tetragonal CdRbCl2Br [P4/mmm], with the lattice vectors of CsCdCl2Br by HSE06 hybrid DFT → K0 28 GPa